Calculated properties

- H₃O⁺-assisted cleavage of the Si–N bond of SiF₃-NHSiH₃ (a Si3N4 model cluster) by HF in water, 3 extra explicit H2O, [preassociated etchant] = 1 M, associative mechanism: ωB97M-V/C-PCM//B3LYP-D4 (remark: this method missed its lab check; rough, as its top isn't a saddle; ωB97M-V's Si-N barriers are far below those from measured etch rates) ΔG‡(25 °C, largest rise from reactants or any earlier minimum, incl. off-path) 51.9 kJ/mol, log10 of the reaction rate per bond in 1/s from the Eyring equation at 25 °C with the preassociated etchant complex at 1 M 3.7